Relaxed structures from a DFT study of Cl substituting for Cu at the coincidence interface of Al-terminated θ-CuAl2(001) with N-terminated WC-type TaN(0001)

They can include metastable forms and reference structures, such as a clean host or a free molecule. Learned potentials proposed many of the starting structures, and made any amorphous part.

A periodic cell (Al70ClCu34N60Ta45), relaxed in r2SCAN with the first 48 atoms held:
210
Lattice="6.0007 6.0007 0 -12.0015 6.0007 0 1.5852 -1.3009 23.6396" pbc="T T T"
Al -7.888 7.92 0.048
Al -6.101 5.564 0.121
Cu -2.649 1.955 0.207
Cu -4.348 3.861 0.344
Cu -5.014 10.534 0.313
Cu 1.982 3.506 0.373
Ta 2.414 3.296 19.545
Ta -8.792 6.501 19.523
Ta 0.441 1.294 19.583
Ta -2.379 2.1 19.61
Ta -5.167 2.895 19.628
Ta -8.007 3.704 19.608
Ta -0.363 4.107 19.622
Ta 4.445 5.267 19.611
Ta -6.003 5.741 19.588
Ta 1.62 6.073 19.624
Ta -3.972 7.672 19.572
Ta -6.811 8.509 19.629
Ta -4.737 10.483 19.587
Ta -3.17 4.881 19.679
Ta -1.151 6.881 19.659
N 3.539 2.09 20.931
N -4.884 4.519 20.934
N -5.588 7.357 20.91
N 1.65 0.088 20.95
N -1.157 0.886 21.026
N -3.944 1.644 20.988
N 0.851 2.896 20.973
N -1.916 3.66 20.967
N 5.71 4.121 21.015
N 2.834 4.846 21.013
N -7.643 5.353 20.952
N 0.045 5.705 20.963
N -2.757 6.54 20.968
N -3.585 9.213 20.992
N -0.752 8.518 21.182
Al 0.135 -0.305 21.998
Al -0.708 2.571 22.012
Al -6.489 4.3 21.966
Al 3.184 6.413 22.008
Al -2.411 8.03 22.04
Al -5.239 8.851 21.987
Al 2.431 3.262 22.124
Cu -4.394 6.072 22.137
Al -8.789 6.513 22.086
Al 0.871 7.958 22.419
Cu -2.256 4.601 22.759
Al 0.235 5.35 22.809
Cu -0.265 2.587 0.201
Cu -1.958 4.688 0.643
Cu 0.604 7.695 0.607
Cu 4.337 4.418 0.7
Cu -8.515 5.185 0.698
Cu -5.367 7.991 0.719
Al -10.367 6.831 1.004
Al 2.301 5.92 1.441
Al -3.25 8.948 1.643
Al -3.89 6.05 1.683
Al -1.069 0.744 1.812
Al -1.267 6.965 2.042
Al 0.154 4.242 2.087
Al -5.92 3.821 2.231
Al -3.075 2.773 2.311
Al -7.141 6.758 2.294
Al -8.875 8.765 2.397
Al -5.969 9.881 2.414
Cu 0.845 1.93 3.015
Cu -8.072 4.635 3.098
Cu -2.104 4.875 3.09
Cu 0.885 7.632 3.14
Cu 3.944 4.873 3.229
Cu -5.052 7.71 3.16
Al -9.205 6.729 4.232
Al -1.141 2.74 4.282
Al -0.072 5.747 4.447
Al 5.962 5.795 4.408
Al -3.046 6.841 4.368
Al 2.934 6.799 4.42
Al -4.114 9.819 4.355
Al -4.216 3.814 4.456
Al 1.847 3.895 4.505
Al -6.057 5.68 4.47
Al -1.143 8.687 4.456
Al -7.261 8.675 4.552
Cu -8.154 4.81 5.499
Cu -2.132 4.792 5.481
Cu -5.106 7.798 5.523
Cu 0.883 1.788 5.57
Cu 3.937 4.811 5.727
Cu 0.895 7.739 5.66
Al -0.073 3.841 6.547
Al -3.031 2.801 6.625
Al -4.194 5.719 6.643
Al -1.129 0.915 6.728
Al -6.152 3.834 6.732
Al -10.159 5.824 6.69
Al -7.178 6.867 6.748
Al -3.104 8.808 6.698
Al -6.091 9.778 6.732
Al -1.178 6.784 6.759
Al 2.802 2.8 6.889
Al 1.918 5.631 6.852
Cu -8.202 4.808 7.933
Cu -2.082 4.785 7.896
Cu -5.023 7.797 7.939
Al 0.918 7.711 8.222
Cu -4.284 3.993 8.606
Al 4.259 4.993 8.702
Al -4.851 10.463 8.938
Al 0.449 1.148 8.95
Al -2.431 1.798 8.991
Al -8.821 6.865 9.017
Al -6.105 5.797 9.089
Al -3.408 6.405 9.139
Cu -6.64 3.347 9.187
Cu -6.898 8.616 9.213
Cu -3.079 8.872 9.221
Cu 2.517 3.245 9.307
Cu 2 5.869 9.341
Cu -1.081 6.885 9.318
Cl -0.413 4.099 9.71
Al 2.005 1.712 11.25
Al 4.035 3.666 11.229
Al -9.17 4.885 11.154
Al 5.998 5.697 11.212
Al -7.183 6.913 11.245
Al 0.513 7.244 11.216
Al -5.146 8.882 11.177
Al -0.905 2.44 11.287
Al 1.359 4.486 11.288
Al -1.629 5.332 11.338
Al 3.167 6.535 11.33
Al -2.273 8.026 11.265
Al -6.308 4.103 11.36
Al -4.416 6.027 11.392
N -1.188 0.86 12.345
N 0.802 2.881 12.29
N -7.601 5.285 12.311
N 0.043 5.665 12.335
N -10.386 6.087 12.301
N -5.569 7.317 12.324
N -8.371 8.081 12.341
N -3.566 9.285 12.331
N -6.367 10.092 12.307
N -1.916 3.713 12.351
N -4.83 4.539 12.435
N 2.878 4.867 12.388
N -2.775 6.502 12.397
N 1.998 7.627 12.403
N -0.751 8.471 12.361
Ta 0.415 1.289 13.796
Ta -2.4 2.108 13.779
Ta -5.159 2.886 13.79
Ta 2.429 3.278 13.809
Ta -0.37 4.086 13.803
Ta -3.178 4.871 13.797
Ta 4.43 5.287 13.819
Ta -5.99 5.701 13.825
Ta 1.624 6.077 13.829
Ta -8.785 6.484 13.789
Ta -1.165 6.887 13.837
Ta -3.972 7.7 13.817
Ta -6.771 8.495 13.797
Ta -1.98 9.688 13.805
Ta -4.775 10.493 13.784
N 1.617 0.09 15.222
N -1.184 0.896 15.238
N -3.98 1.693 15.243
N 3.625 2.091 15.226
N 0.818 2.887 15.234
N -1.98 3.693 15.237
N 5.628 4.093 15.234
N -4.779 4.494 15.244
N 2.83 4.888 15.248
N -7.587 5.288 15.238
N -5.577 7.302 15.244
N -3.576 9.295 15.237
N 0.019 5.692 15.261
N -2.776 6.488 15.255
N -0.771 8.495 15.25
Ta 0.42 1.289 16.687
Ta -2.376 2.092 16.704
Ta -5.174 2.891 16.715
Ta 2.425 3.291 16.686
Ta -7.969 3.685 16.702
Ta -0.378 4.091 16.709
Ta -3.174 4.888 16.722
Ta 4.43 5.292 16.704
Ta -5.973 5.691 16.702
Ta 1.626 6.093 16.715
Ta -8.777 6.488 16.674
Ta -1.171 6.89 16.727
Ta -3.97 7.685 16.701
Ta -6.773 8.493 16.696
Ta -4.774 10.488 16.689
N 1.613 0.094 18.1
N -1.177 0.891 18.124
N -3.979 1.698 18.145
N 3.621 2.1 18.098
N 0.818 2.89 18.11
N 5.628 4.094 18.128
N 2.833 4.897 18.125
N -7.582 5.294 18.113
N 0.024 5.698 18.148
N -5.592 7.308 18.114
N -0.773 8.498 18.149
N -3.572 9.291 18.117
N -1.982 3.696 18.15
N -4.778 4.497 18.152
N -2.766 6.477 18.153

A periodic cell (Al70ClCu34N60Ta45), relaxed in r2SCAN with the first 48 atoms held:
210
Lattice="6.0007 6.0007 0 -12.0015 6.0007 0 1.5852 -1.3009 23.6396" pbc="T T T"
Al -7.888 7.92 0.048
Al -6.101 5.564 0.121
Cu -2.649 1.955 0.207
Cu -4.348 3.861 0.344
Cu -5.014 10.534 0.313
Cu 1.982 3.506 0.373
Ta 2.414 3.296 19.545
Ta -8.792 6.501 19.523
Ta 0.441 1.294 19.583
Ta -2.379 2.1 19.61
Ta -5.167 2.895 19.628
Ta -8.007 3.704 19.608
Ta -0.363 4.107 19.622
Ta 4.445 5.267 19.611
Ta -6.003 5.741 19.588
Ta 1.62 6.073 19.624
Ta -3.972 7.672 19.572
Ta -6.811 8.509 19.629
Ta -4.737 10.483 19.587
Ta -3.17 4.881 19.679
Ta -1.151 6.881 19.659
N 3.539 2.09 20.931
N -4.884 4.519 20.934
N -5.588 7.357 20.91
N 1.65 0.088 20.95
N -1.157 0.886 21.026
N -3.944 1.644 20.988
N 0.851 2.896 20.973
N -1.916 3.66 20.967
N 5.71 4.121 21.015
N 2.834 4.846 21.013
N -7.643 5.353 20.952
N 0.045 5.705 20.963
N -2.757 6.54 20.968
N -3.585 9.213 20.992
N -0.752 8.518 21.182
Al 0.135 -0.305 21.998
Al -0.708 2.571 22.012
Al -6.489 4.3 21.966
Al 3.184 6.413 22.008
Al -2.411 8.03 22.04
Al -5.239 8.851 21.987
Al 2.431 3.262 22.124
Cu -4.394 6.072 22.137
Al -8.789 6.513 22.086
Al 0.871 7.958 22.419
Cu -2.256 4.601 22.759
Al 0.235 5.35 22.809
Cu -0.262 2.574 0.212
Cu 0.579 7.698 0.594
Cu 4.338 4.382 0.677
Cu -1.98 4.684 0.652
Cu -8.519 5.156 0.696
Cu -5.383 7.976 0.731
Al -10.362 6.818 0.99
Al 2.283 5.915 1.404
Al -1.068 0.686 1.741
Al -3.918 6.046 1.695
Al -3.272 8.929 1.659
Al -1.302 6.946 2.024
Al 0.118 4.247 2.059
Al -5.966 3.794 2.216
Al -3.105 2.751 2.307
Al -7.158 6.716 2.298
Al -8.876 8.709 2.386
Al -5.98 9.853 2.405
Cu 0.802 1.896 2.998
Cu -8.108 4.606 3.108
Cu -2.163 4.849 3.105
Cu 3.91 4.839 3.145
Cu 0.846 7.605 3.124
Cu -5.09 7.687 3.187
Al -9.231 6.707 4.247
Al -1.161 2.743 4.318
Al 2.958 6.795 4.308
Al 1.76 3.78 4.42
Al -0.181 5.71 4.405
Al 5.906 5.763 4.367
Al -3.095 6.805 4.395
Al -4.156 9.784 4.374
Al -4.263 3.787 4.451
Al -6.093 5.654 4.492
Al -7.26 8.636 4.538
Al -1.184 8.656 4.459
Cu -2.179 4.744 5.514
Cu -8.197 4.772 5.51
Cu 0.821 1.722 5.559
Cu 3.859 4.75 5.605
Cu -5.136 7.778 5.567
Cu 0.838 7.708 5.651
Al 1.66 5.529 6.334
Al -3.089 2.717 6.585
Al -1.178 0.808 6.726
Al -6.201 3.809 6.746
Al -4.208 5.69 6.68
Al -10.202 5.79 6.678
Al -3.115 8.735 6.712
Al 2.798 2.682 6.822
Al -0.223 3.579 6.817
Al -1.174 6.695 6.808
Al -7.18 6.815 6.776
Al -6.226 9.784 6.816
Cu -8.252 4.765 7.946
Cu -2.091 4.714 7.994
Cu -5.084 7.798 7.999
Al 0.945 7.681 8.254
Cl 2.18 5.615 8.526
Cu -4.33 3.953 8.616
Al 0.522 1.48 8.902
Al -4.758 10.501 8.943
Al -2.232 2.349 9.031
Al 4.612 5.303 8.998
Al -8.81 6.831 9.031
Al -6.122 5.718 9.093
Al -3.409 6.387 9.129
Cu -6.678 3.238 9.213
Cu -7.018 8.751 9.156
Cu -3.088 8.806 9.219
Cu 2.385 3.158 9.315
Cu -0.982 6.664 9.342
Cu -0.249 3.903 9.361
Al 4.003 3.717 11.222
Al -9.16 4.871 11.176
Al 6.024 5.746 11.226
Al -7.174 6.927 11.227
Al -5.165 8.904 11.151
Al 2.023 1.706 11.289
Al -0.801 2.555 11.328
Al 1.225 4.447 11.285
Al -1.515 5.217 11.254
Al 3.212 6.625 11.278
Al 0.481 7.287 11.289
Al -2.265 7.993 11.257
Al -6.313 4.122 11.356
Al -4.39 6.024 11.393
N -1.16 0.913 12.335
N 2.837 4.909 12.323
N -7.596 5.292 12.315
N -10.372 6.092 12.318
N -5.565 7.327 12.298
N -8.362 8.098 12.334
N -3.563 9.288 12.323
N -6.368 10.114 12.292
N 0.844 2.872 12.385
N -1.906 3.722 12.409
N -4.827 4.541 12.432
N 0.05 5.684 12.396
N -2.749 6.479 12.373
N 2.009 7.643 12.413
N -0.749 8.478 12.357
Ta 0.426 1.295 13.82
Ta -2.388 2.119 13.787
Ta -5.151 2.897 13.795
Ta 2.44 3.297 13.813
Ta -7.976 3.691 13.804
Ta -0.359 4.097 13.843
Ta -3.167 4.88 13.795
Ta 4.429 5.307 13.797
Ta -5.985 5.709 13.819
Ta 1.636 6.091 13.831
Ta -8.775 6.493 13.792
Ta -1.163 6.889 13.838
Ta -3.967 7.704 13.803
Ta -6.766 8.509 13.787
Ta -4.773 10.498 13.783
N 1.625 0.092 15.228
N -1.18 0.902 15.242
N 3.633 2.099 15.225
N 5.629 4.102 15.226
N -4.775 4.502 15.245
N 2.838 4.9 15.247
N -7.582 5.293 15.237
N -5.573 7.31 15.237
N -3.574 9.299 15.233
N -3.974 1.702 15.252
N 0.831 2.893 15.251
N -1.977 3.702 15.254
N 0.026 5.705 15.275
N -2.774 6.494 15.254
N -0.769 8.5 15.252
Ta 0.425 1.293 16.694
Ta -2.373 2.097 16.709
Ta -5.172 2.897 16.716
Ta 2.431 3.297 16.689
Ta -7.967 3.688 16.701
Ta -0.374 4.097 16.72
Ta -3.172 4.894 16.723
Ta 4.433 5.297 16.7
Ta -5.971 5.696 16.7
Ta 1.631 6.099 16.718
Ta -8.772 6.492 16.675
Ta -1.169 6.896 16.729
Ta -3.968 7.689 16.697
Ta -6.769 8.498 16.692
Ta -4.771 10.491 16.688
N 1.616 0.095 18.102
N -1.176 0.893 18.126
N -3.977 1.702 18.148
N 3.625 2.102 18.098
N 0.822 2.892 18.114
N 5.629 4.096 18.127
N 2.837 4.901 18.126
N -7.58 5.296 18.112
N -5.59 7.311 18.113
N -3.571 9.292 18.117
N -1.982 3.699 18.154
N -4.777 4.5 18.153
N 0.025 5.703 18.152
N -2.765 6.48 18.154
N -0.772 8.502 18.151

A periodic cell (Al70ClCu34N60Ta45), relaxed in r2SCAN with the first 48 atoms held:
210
Lattice="6.0007 6.0007 0 -12.0015 6.0007 0 1.5852 -1.3009 23.6396" pbc="T T T"
Al -7.888 7.92 0.048
Al -6.101 5.564 0.121
Cu -2.649 1.955 0.207
Cu -4.348 3.861 0.344
Cu -5.014 10.534 0.313
Cu 1.982 3.506 0.373
Ta 2.414 3.296 19.545
Ta -8.792 6.501 19.523
Ta 0.441 1.294 19.583
Ta -2.379 2.1 19.61
Ta -5.167 2.895 19.628
Ta -8.007 3.704 19.608
Ta -0.363 4.107 19.622
Ta 4.445 5.267 19.611
Ta -6.003 5.741 19.588
Ta 1.62 6.073 19.624
Ta -3.972 7.672 19.572
Ta -6.811 8.509 19.629
Ta -4.737 10.483 19.587
Ta -3.17 4.881 19.679
Ta -1.151 6.881 19.659
N 3.539 2.09 20.931
N -4.884 4.519 20.934
N -5.588 7.357 20.91
N 1.65 0.088 20.95
N -1.157 0.886 21.026
N -3.944 1.644 20.988
N 0.851 2.896 20.973
N -1.916 3.66 20.967
N 5.71 4.121 21.015
N 2.834 4.846 21.013
N -7.643 5.353 20.952
N 0.045 5.705 20.963
N -2.757 6.54 20.968
N -3.585 9.213 20.992
N -0.752 8.518 21.182
Al 0.135 -0.305 21.998
Al -0.708 2.571 22.012
Al -6.489 4.3 21.966
Al 3.184 6.413 22.008
Al -2.411 8.03 22.04
Al -5.239 8.851 21.987
Al 2.431 3.262 22.124
Cu -4.394 6.072 22.137
Al -8.789 6.513 22.086
Al 0.871 7.958 22.419
Cu -2.256 4.601 22.759
Al 0.235 5.35 22.809
Cu -0.278 2.604 0.212
Cu 0.611 7.69 0.594
Cu 4.349 4.401 0.699
Cu -1.931 4.681 0.661
Cu -8.521 5.209 0.69
Cu -5.354 7.983 0.705
Al -10.378 6.84 1.019
Al 2.319 5.909 1.406
Al -3.228 8.951 1.621
Al -3.86 6.022 1.687
Al -1.05 0.72 1.809
Al -1.242 6.964 2.041
Al 0.212 4.212 2.148
Al -5.874 3.798 2.235
Al -3.006 2.78 2.314
Al -7.145 6.768 2.3
Al -8.891 8.753 2.406
Al -5.947 9.865 2.405
Cu 0.86 1.878 3.094
Cu -8.03 4.624 3.079
Cu -2.022 4.87 3.123
Cu 0.936 7.581 3.104
Cu -5.023 7.695 3.12
Cu 3.97 4.85 3.211
Al -9.169 6.713 4.29
Al -3.022 6.831 4.342
Al -4.076 9.806 4.309
Al -1.081 2.751 4.38
Al -4.144 3.842 4.422
Al 6.003 5.759 4.436
Al 2.995 6.781 4.382
Al -1.091 8.659 4.417
Al -6.013 5.672 4.457
Al 0.008 5.708 4.528
Al -7.226 8.667 4.524
Al 1.866 3.822 4.588
Cu -8.104 4.769 5.479
Cu -2.055 4.817 5.516
Cu -5.073 7.787 5.481
Cu 0.967 7.718 5.603
Cu 0.92 1.726 5.651
Cu 3.976 4.783 5.688
Al -2.973 2.81 6.548
Al -3.066 8.757 6.606
Al -5.996 3.803 6.655
Al -4.083 5.766 6.66
Al -7.085 6.939 6.733
Al -6.055 9.768 6.729
Al -1.126 0.841 6.756
Al -0.032 3.684 6.843
Al 1.983 5.588 6.81
Al -10.101 5.757 6.786
Al -1.151 6.866 6.795
Al 2.901 2.758 6.9
Cu -7.93 4.915 7.802
Cu -4.972 7.859 7.923
Cu -1.96 4.79 7.955
Al 1.143 7.7 8.135
Cu -4.11 4.065 8.646
Al 4.175 5.133 8.835
Al 0.539 1.488 8.903
Al -2.186 2.241 8.973
Al -8.784 6.877 9.023
Al -5.123 10.556 9.01
Cu -6.27 3.255 9.12
Al -5.942 5.868 9.064
Al -3.26 6.551 9.089
Cu -6.91 8.662 9.199
Cu 2.401 3.265 9.293
Cu -0.183 3.929 9.338
Cu 1.793 5.763 9.303
Cu -0.804 6.594 9.307
Cl -2.437 9.561 9.658
Al 3.986 3.686 11.233
Al -1.51 5.175 11.239
Al 5.957 5.762 11.202
Al 3.157 6.557 11.244
Al -7.184 6.899 11.23
Al 0.508 7.275 11.229
Al -5.253 8.922 11.219
Al 1.996 1.727 11.268
Al -0.822 2.546 11.304
Al -6.243 4.117 11.346
Al 1.235 4.478 11.284
Al -9.283 4.994 11.281
Al -4.383 6.045 11.349
Al -2.305 7.876 11.264
N -1.196 0.901 12.318
N 5.604 4.113 12.321
N -7.603 5.277 12.281
N -5.582 7.311 12.323
N -8.379 8.079 12.345
N -0.783 8.485 12.296
N -3.594 9.27 12.254
N 1.583 0.113 12.353
N 0.831 2.876 12.376
N -1.916 3.707 12.41
N -4.814 4.557 12.434
N 2.839 4.878 12.358
N 0.037 5.68 12.384
N -2.757 6.434 12.391
N 2.002 7.634 12.386
Ta 0.409 1.293 13.816
Ta -2.402 2.108 13.775
Ta -5.165 2.89 13.777
Ta 2.427 3.286 13.819
Ta -0.369 4.09 13.836
Ta -3.175 4.866 13.799
Ta 4.415 5.298 13.804
Ta -5.995 5.702 13.817
Ta 1.624 6.085 13.824
Ta -8.788 6.489 13.803
Ta -1.17 6.883 13.823
Ta -3.98 7.694 13.8
Ta -6.784 8.496 13.801
Ta -1.99 9.684 13.775
Ta -4.794 10.491 13.793
N 1.612 0.088 15.231
N -1.191 0.898 15.242
N -3.985 1.697 15.241
N 3.622 2.091 15.233
N 5.618 4.095 15.234
N -4.785 4.493 15.241
N 2.826 4.895 15.248
N -7.591 5.283 15.229
N -2.78 6.486 15.249
N -5.581 7.301 15.238
N -0.78 8.498 15.236
N -3.582 9.292 15.223
N 0.819 2.888 15.252
N -1.984 3.694 15.251
N 0.017 5.701 15.268
Ta 0.416 1.29 16.694
Ta -2.38 2.093 16.705
Ta -5.18 2.893 16.709
Ta 2.423 3.293 16.691
Ta -7.973 3.684 16.693
Ta -0.381 4.094 16.718
Ta -3.178 4.889 16.722
Ta 4.426 5.294 16.702
Ta -5.977 5.689 16.698
Ta 1.623 6.097 16.715
Ta -8.779 6.486 16.677
Ta -1.175 6.893 16.722
Ta -3.973 7.684 16.695
Ta -6.775 8.493 16.697
Ta -4.777 10.487 16.69
N 1.612 0.092 18.102
N -1.18 0.892 18.125
N -3.981 1.701 18.145
N 3.621 2.1 18.099
N 0.817 2.89 18.114
N 5.626 4.094 18.128
N 2.832 4.899 18.126
N -7.583 5.291 18.111
N -5.592 7.307 18.112
N -0.776 8.5 18.147
N -3.573 9.29 18.115
N -1.985 3.697 18.153
N -4.781 4.496 18.151
N 0.022 5.701 18.15
N -2.768 6.478 18.152

A slab (Al70ClCu34N60Ta45), relaxed in r2SCAN with the first 48 atoms held:
210
Lattice="6.0007 6.0007 0 -12.0015 6.0007 0 0 0 35.67" pbc="T T F"
Ta 0.441 1.294 13.439
Ta 2.414 3.296 13.401
Ta -6.003 5.741 13.444
Ta -8.792 6.501 13.379
Ta -3.972 7.672 13.428
Ta -4.737 10.483 13.443
Ta -2.379 2.1 13.466
Ta -5.167 2.895 13.484
Ta -0.363 4.107 13.478
Ta -3.17 4.881 13.535
Ta 4.445 5.267 13.467
Ta 1.62 6.073 13.479
Ta -1.151 6.881 13.515
Ta -6.811 8.509 13.485
Ta -2.006 9.705 13.464
N 0.851 2.896 14.829
N -1.916 3.66 14.823
N -4.884 4.519 14.79
N -7.643 5.353 14.808
N 0.045 5.705 14.819
N -10.351 6.089 14.806
N -2.757 6.54 14.824
N -5.588 7.357 14.766
N 2.057 7.645 14.844
N -8.462 8.091 14.787
N -3.585 9.213 14.848
N -1.157 0.886 14.882
N 2.834 4.846 14.869
N -6.291 10.122 14.871
N -0.752 8.518 15.038
Al -6.489 4.3 15.822
Al -5.239 8.851 15.843
Al -0.708 2.571 15.868
Al 3.184 6.413 15.864
Al -8.789 6.513 15.942
Al -2.411 8.03 15.896
Al -5.866 11.696 15.854
Al 2.431 3.262 15.98
Cu -4.394 6.072 15.993
Al 0.871 7.958 16.275
Cu -2.256 4.601 16.615
Al 0.235 5.35 16.665
Al -6.303 6.619 17.544
Al -4.516 4.263 17.617
Cu -1.063 0.654 17.703
Cu -2.762 2.56 17.84
Cu -3.429 9.233 17.809
Cu -8.434 8.206 17.868
N -1.25 0.968 6.515
N 0.751 2.969 6.51
N -2.046 3.766 6.535
N -4.841 4.563 6.535
N 2.753 4.971 6.513
N -7.643 5.362 6.508
N -0.045 5.766 6.534
N -10.449 6.167 6.499
N -2.842 6.562 6.536
N -5.645 7.365 6.512
N 1.956 7.767 6.533
N -8.447 8.169 6.498
N -0.841 8.562 6.533
N -3.644 9.365 6.512
N -6.45 10.17 6.506
Ta 0.403 1.316 7.565
Ta -2.394 2.114 7.592
Ta -5.192 2.912 7.6
Ta 2.405 3.318 7.561
Ta -0.393 4.114 7.589
Ta -3.191 4.912 7.605
Ta 4.405 5.317 7.573
Ta -5.994 5.714 7.578
Ta 1.607 6.115 7.591
Ta -8.796 6.516 7.553
Ta -1.191 6.912 7.602
Ta -3.994 7.715 7.579
Ta -6.795 8.516 7.566
Ta -1.992 9.714 7.578
Ta -4.796 10.515 7.564
N -1.177 0.893 9.141
N 0.822 2.896 9.135
N 2.827 4.899 9.14
N -7.568 5.285 9.136
N -10.377 6.09 9.125
N -5.571 7.291 9.14
N -8.372 8.095 9.125
N -3.567 9.287 9.14
N -6.373 10.092 9.134
N -1.975 3.694 9.162
N -4.768 4.488 9.163
N 0.027 5.695 9.161
N -2.766 6.486 9.165
N 2.027 7.694 9.161
N -0.768 8.487 9.162
Ta 0.423 1.292 10.542
Ta 2.426 3.295 10.535
Ta -8.775 6.49 10.525
Ta -6.774 8.494 10.547
Ta -4.773 10.489 10.542
Ta -2.374 2.093 10.571
Ta -5.172 2.892 10.581
Ta -0.375 4.094 10.568
Ta -3.172 4.889 10.588
Ta 4.429 5.293 10.554
Ta -5.972 5.692 10.555
Ta 1.628 6.094 10.569
Ta -1.17 6.891 10.585
Ta -3.97 7.686 10.554
Ta -1.968 9.687 10.557
N -1.175 0.89 11.993
N 0.82 2.891 11.978
N -1.98 3.698 12.025
N -4.778 4.498 12.026
N 2.834 4.899 11.992
N -7.58 5.293 11.98
N 0.025 5.701 12.019
N -10.387 6.095 11.968
N -2.763 6.479 12.026
N -5.59 7.309 11.982
N 2.022 7.7 12.018
N -8.379 8.103 11.964
N -0.774 8.499 12.023
N -3.571 9.291 11.986
N -6.373 10.096 11.997
Cu -10.679 7.284 17.733
Cu 2.141 6.404 18.085
Cu -0.403 3.406 18.168
Cu -6.922 3.844 18.225
Cu -6.065 9.088 18.182
Cu -3.778 6.668 18.251
Al -8.768 5.522 18.499
Al 3.874 4.621 18.89
Al -2.366 4.71 19.263
Al -1.696 7.651 19.251
Al -5.476 11.405 19.27
Al 0.268 5.656 19.53
Al 1.716 2.993 19.578
Al -4.452 2.531 19.706
Al -1.497 1.497 19.804
Al -5.56 5.429 19.82
Al -7.288 7.433 19.892
Al -4.375 8.557 19.92
Cu -9.596 6.645 20.51
Cu -0.545 3.579 20.644
Cu 2.412 6.354 20.598
Cu -6.553 3.366 20.712
Cu -3.496 6.394 20.749
Cu -6.485 9.561 20.666
Al 0.442 1.495 21.844
Al -7.616 5.444 21.817
Al 4.503 5.531 21.768
Al -2.681 2.551 21.912
Al -8.618 8.564 21.945
Al -4.457 10.497 21.877
Al 1.444 4.447 21.964
Al -1.496 5.526 21.952
Al -5.656 7.35 22.035
Al 0.384 7.418 21.985
Al -2.578 8.501 21.955
Al -4.543 4.365 22.055
Cu -0.557 3.473 23.073
Cu -9.564 6.502 23.081
Cu 2.385 6.458 23.125
Cu -6.536 9.502 23.135
Cu -6.603 3.498 23.178
Cu -3.57 6.442 23.155
Al 3.321 4.375 23.98
Al -5.674 11.65 24.038
Al -1.619 1.502 24.067
Al -2.665 4.33 24.188
Al -8.626 4.527 24.248
Al -4.536 8.506 24.212
Al 0.323 5.464 24.28
Al -1.588 7.474 24.288
Al -4.672 2.414 24.377
Al 1.479 2.406 24.378
Al -5.637 5.515 24.409
Al -7.638 7.479 24.353
Cu -0.501 3.343 25.58
Cu -3.593 6.477 25.614
Cu -6.663 3.461 25.68
Al -6.642 9.8 25.717
Al 2.583 6.221 25.901
Cu -2.895 2.677 26.086
Cu -5.85 7.488 26.246
Cu 2.865 3.736 26.265
Al -10.284 5.544 26.298
Al -0.785 0.96 26.431
Al -3.157 8.99 26.455
Al -7.513 5.629 26.647
Al -1.974 4.919 26.771
Cu 0.452 5.328 26.751
Cu -1.428 7.308 26.777
Cu 1.34 1.956 26.91
Al -4.674 4.434 26.9
Cu 0.99 7.798 27.103
Al 4.318 5.043 28.069
Al -3.597 6.718 28.145
Al -5.377 9.422 28.061
Al -0.24 3.346 28.269
Al -0.84 9.272 28.279
Al -2.666 1.759 28.404
Al 2.523 3.107 28.675
Al -9.141 4.694 28.666
Al -11.402 6.32 28.722
Al -6.33 6.991 28.72
Al 1.765 5.645 28.865
Al -0.791 6.259 28.913
Al -2.609 4.322 29.385
Al -5.125 4.877 29.603
Cl -8.154 7.845 30.078
